Calculated properties

compound & symmetry & case & functional & result \\
\hline
TaAl6 & - & film, in (101) orientation,, ~8 Å thick ({771} of the parent cubic lattice), outermost Al replaced by In & DFT-r2SCAN & computed band gap 0.0 eV \\
cubic YAuAgAl & F-43m & neutral Ag antisite on the Al site, cell size N_atoms = 32 & MGGAC & density of states within about 0.4 eV of the Fermi level 0.394 states/eV per atom \\
monoclinic K4ThO4 & C2/m & - & DFT-PBEsol & formation energy -2.1 eV/atom \\
orthorhombic Ir2Ni5Ga & Fmmm & (110) face, 4.2 Å thin film & DFT-r2SCAN & computed band gap 0.0 eV \\